Computed values

| Compound | Symmetry | Functional | Unscreened plasma energy of free electrons [eV] | Least unscreened plasma energy over polarisations [eV] | Lowest plasmon [eV] | Sunlight absorbed by an opaque piece [%] | Daylight through a 10 nm film [%] | Width of hyperbolic range [eV] |
|---|---|---|---|---|---|---|---|---|
| B₂Fe₂Lu | I4/mmm, No. 139 | DFT (r2SCAN) | 4.34 | 4.18 | 19.41 | 43 | 20 | 0.00 |